Compound	Case	Method	Remark	Electron-impact TICS at 8 eV [Å²]	Electron-impact TICS at 10 eV [Å²]	Electron-impact TICS at 12 eV [Å²]	Electron-impact TICS at 15 eV [Å²]	Electron-impact TICS at 20 eV [Å²]	Electron-impact TICS at 30 eV [Å²]
gaseous Re(OMe)	name: methoxorhenium	binary-encounter-Bethe (BEB) theory on G0W0 levels//ωB97X-D3(BJ)	not checked against measurements	0.269	1.02	2.10	3.78	6.31	9.44